According to DFT (r2SCAN), L10 ZnPt [P4/mmm] (on the lattice of MnPt) has an average nearest-neighbor distance of 2.717 Å and a mean distance between the zinc site and the 12 closest atoms of 2.758 Å.
According to DFT (r2SCAN), lithium aluminum selenide [I4/mcm, #140] has a mean atomic volume of 21.4 Å³/atom.